- amorphous HfO2 with 6.7×10¹⁴ OH/cm², reaction acetone → C3H5O* + H* (as an enolate), surface cell area 1.19 nm², p = 10 Pa: transition-state theory on ωB97M-V//r2SCAN+rVV10 (remark: r2SCAN+rVV10 missed its lab check on sticking probabilities; a by-product's leaving isn't counted; one patch of a glass that a learned potential made; the product can fall back, so it assumes a further step that takes 1 s; with estimated vibrations) log10 of the net turnover frequency in s⁻¹ at 150 °C, neglecting competing reactions -9.1, log10 of the net turnover frequency in s⁻¹ at 250 °C, neglecting competing reactions -10.2, log10 of the net turnover frequency in s⁻¹ at 350 °C, neglecting competing reactions -11.0, log10 of the net turnover frequency in s⁻¹ at 450 °C, neglecting competing reactions -11.6
- amorphous SiO2 with 4.1×10¹⁴ OH/cm², reaction O-H* + Ru(EtCp)2 → O-Ru(EtCp)* + EtCpH (Ru(EtCp)2 = bis(ethylcyclopentadienyl)ruthenium) at a full inhibitor layer of benzotriazole (bound by benzotriazole + OH* → C6H4N3* + H2O; 2.1 per nm²), less one molecule per cell,, surface cell area 1.45 nm², p = 10 Pa: transition-state theory on rev-vdW-DF2//r2SCAN+rVV10 (remark: not checked against measurements; one patch of a glass that a learned potential made; the reference layer relaxed to a lower form; the slab has a lower form; with estimated vibrations) log10 of the net turnover frequency in s⁻¹ at 150 °C, neglecting competing reactions -13.7, log10 of the net turnover frequency in s⁻¹ at 250 °C, neglecting competing reactions -10.3, log10 of the net turnover frequency in s⁻¹ at 350 °C, neglecting competing reactions -8.0